First-principles data

formula & symmetry & system & method & remark & result \\
\hline
amorphous Ga-Zn oxide (Ga:Zn = 2:1) & - & O atom (bonded to 3 Ga; to 3 Ga and 1 Zn without the defect; 2.78 Å from the defect) at an O vacancy holding two H (charge +2; as one H on metal and a hydroxyl; the missing O was bonded to 2 Ga and 1 Zn; nearest metals Zn at 1.7 Å, Ga at 1.8 Å, Ga at 3.1 Å, Ga at 3.3 Å and Ga at 3.3 Å) & r2SCAN meta-GGA & such values missed their lab check; a learned potential made the glass; includes a lasting rearrangement of the glass & C_Q (e²qQ/h) of ¹⁷O 5.35 MHz; asymmetry parameter of the nuclear quadrupole interaction 0.22 \\
near-interface B_Si in the Si4O5N2/Si(001) system & - & 1.5 Å into the amorphous Si4O5N2 from interface 2, at a site bonded to 1 N + 3 O, Fermi level at the VBM of Si, against α-rhombohedral B and Si & HSE06 hybrid DFT & one site in one model; not checked against measurements & E_f (q = -1) 2.43 eV \\
monoclinic zirconium dioxide & P2_1/c & Sc-Cl pair (Sc(Zr)–Cl(O)), charge -1, spin 1/2, on the O site with 3 Zr at a mean 2.09 Å, about C1 symmetry, nucleus: Zr with 7 O at 2.07 to 2.28 Å, 3.14 Å from the atom with the most spin & r2SCAN on HSE06 geometries & not checked against measurements & ⁹¹Zr nuclear quadrupole coupling constant (NQCC) -9.22 MHz \\
(110) surface of germanium with every outermost atom terminated by a single hydrogen atom & - & etch step (*Ge)(*GeH)2Ge• + C2F6(g) → (*Ge)(*GeH)2GeF + CF3(CF2)(g) (the dangling bond taking F from C2F6), 1.36 nm² surface cell & RPBE//r2SCAN+rVV10 & r2SCAN+rVV10 missed its lab check on barriers; semilocal DFT tends to lower or remove radicals' barriers & forward barrier from the adsorbed state 1.19 eV; transition-state energy relative to the separated reactants 1.29 eV; ΔE‡_rev (adsorbed products → TS) 0.75 eV; overall energy barrier (largest increase from any state to a subsequent one, including desorption) 1.29 eV \\
N adatom on Ru(0001) with 1.9 MeCp per nm² preadsorbed & - & surface cell area 1.59 nm² & rev-vdW-DF2 & - & Bader charge on the adsorbate (net) -0.90 e; ΔWF on adsorption 0.03 eV; top harmonic vibrational frequency of the adsorbed species 539 1/cm \\
O_i near the a-HfO2/a-Al2O3 interface & - & 1.7 Å from interface 1 in a-Al2O3, coordinated by 2 Al and 1 Hf in the +2 charge state and by 3 Al in the -2 charge state & HISS & one site in one model; the defect moves or rebonds away from this site; its depth differs with its charge; the same calculation in HSE06 missed its lab check & +2/+1 CTL referenced to the VBM of amorphous HfO2 1.28 eV; +1/0 CTL referenced to the VBM of amorphous HfO2 1.59 eV \\
the reactant complex of the gas-phase protolysis BCl3 + CH3SH → BCl2SCH3 + HCl & - & singlet & ωB97X-D3(BJ) & - & B-Cl internuclear distance for the bond broken in going from reactants to products 1.82 Å; B–Cl Mayer BO (bond cleaved in the reaction) 1.18; H-S internuclear distance for the bond broken in going from reactants to products 1.34 Å; H–S Mayer BO (bond cleaved in the reaction) 0.94; d(B–S) for the bond formed by the reaction 2.01 Å; bond order (Mayer) of the B–S bond formed on going from reactants to products 0.77 \\
elementary step Mo(N(CH3)2)4(ads) → Mo(N(CH3)2)3(ads) + N(CH3)2(ads) on an Mo(321) surface precovered by 10.8 H per nm² & - & surface cell area 1.67 nm² & rev-vdW-DF2 & - & breaking Mo-N bond distance at the TS 2.68 Å; modulus of the imaginary harmonic frequency of the transition structure on a rigid slab 128 1/cm; q_Bader(ads) at the TS -0.61 e; ZPE correction to the forward barrier -0.06 eV \\
diffusion of the pair of substitutional P and a vacancy on Si sites along the Σ11 (113)[1-10] symmetric tilt grain boundary in fluorite NiSi2 & - & - & DFT (PBEsol) & not checked against measurements & migration energy barrier in the [1-10] direction 1.42 eV; migration energy barrier in the [33-2] direction 2.30 eV; minimum migration barrier over directions, relative to the bulk value 0.10 eV; migration barrier in the easiest direction minus the bulk's, plus the segregation energy -0.75 eV \\
hydroxyl-covered monoclinic HfO2(001) with 7.6 bridged OH groups per nm² & - & band of the antisymmetric Hf-O stretch of OH bonded to two Hf (3 modes per cell) at the reacting site before the step O-H* + (O)2HfCl2* → (O)3HfCl* + HCl (earlier: HfCl4 binds at O-H and loses Cl as HCl, then the grafted group loses Cl as HCl to another O-H; one surface proton had also moved), cell area 1.1 nm² & r2SCAN+rVV10 & such values missed their lab check in r2SCAN+rVV10; less sure, as it couples to atoms that were held & lowest harmonic frequency in the band 497 1/cm; position of the band's highest-lying mode in the harmonic approximation 544 1/cm \\
substitutional zinc (Zn_Hf) near the interface in an amorphous HfO2-on-InGa3Zn2O8 stack, both layers amorphous & - & layer: amorphous HfO2, distance from interface 2: 2.5 Å, bonded atoms: 6 O & TASK & one site in one model; the glass itself may hold the carrier; includes a wider rearrangement of the stack; involves a charge at which the stack's own anions bond to each other; the same calculation in HSE06 missed its lab check & +3/+2 CTL referenced to the VBM of amorphous InGa3Zn2O8 0.16 eV \\
otherwise clean Si(001)-2×1 & - & reaction SnCl3* → SnCl2* + Cl* (decomposition of an adsorbed fragment; the group's Cl moves to a surface Si atom that is three or more bonds from its site, and its Sn atom bonds to a surface Si atom that is three or more bonds from its site) at neighbouring atoms of two dimers in one row (Si-SnCl3 and Si-Cl), 2.36 nm² cell & transition-state theory on RPBE//r2SCAN+rVV10 & r2SCAN+rVV10 missed its lab check on barriers; a state with two lone dangling bonds may have a lower, spin-polarized form; the surface rearranged as it relaxed & barrier-crossing rate constant at 400 °C expressed as log10(k/s⁻¹) 9.9; barrier-crossing rate constant at 600 °C expressed as log10(k/s⁻¹) 10.5; barrier-crossing rate constant at 800 °C expressed as log10(k/s⁻¹) 10.8; barrier-crossing rate constant at 1000 °C expressed as log10(k/s⁻¹) 11.1 \\